compound, symmetry, case, theory, remark, result
NbAu2Zn3, P4/mmm, "neutral Zn vacancy (next to 8 Au and 4 Zn), 24-atom cell, from the pure elements", DFT-r2SCAN, -, formation energy 0.59 eV
SrYAuSe3, P21/m, "(010) surface, 8.2 Å film", DFT-HSE06, -, ionization potential 6.19 eV
ZrTi6Si4, #166, -, DFT-r2SCAN, -, formation energy -0.66 eV per atom
LiCd2AlSe4, I-4, "Sn substituting for Al, 1 in 5", mTASK, -, net spin moment of the cell 1 μB; largest spin moment on one atom 0.181 μB
Sn3Si11, I-4m2, "neutral Si-on-Sn antisite (site 1 of 2), 28-atom cell", DFT-r2SCAN, -, mean outward shift of the defect site's first shell of neighbours -0.171 Å; largest shift of a host atom 0.174 Å
Ti2Cr, I4/mmm, "(101) surface, 8.7 Å film", DFT (LDA), doubtful: it includes the strain energy of another functional's geometry, surface energy 2.70 J/m²
ordered Ta2W0.5Mo2.5, #123, -, MACE-MPA-0 (machine-learned potential), -, formation energy -0.17 eV per atom
Y2Cr2C3, #12, "boron replacing carbon (3-fold site), 1-in-12 replacement", OFR2, -, density of states within about 0.4 eV of the Fermi level 0.616 states/eV per atom
TiSn4Se10, -, two-dimensional crystal, DFT-r2SCAN, -, ionization potential 6.09 eV
Pt2Ni3CuAl6, #8, "gallium replacing platinum (next to 8 Al, 1 Cu, 4 Ni and 1 Pt), 1-in-6 replacement", PET-OMat-S (machine-learned potential), -, substitution energy 2.51 eV
Be2Cd2Sn3PbAs8, #5, -, DFT-PBEsol, -, computed band gap 0.00 eV
Hf3ZrW4Ag4, #107, -, DFT-PBEsol, -, transverse speed of sound in a polycrystal 2.242 km/s; elastic Debye temperature 287.7 K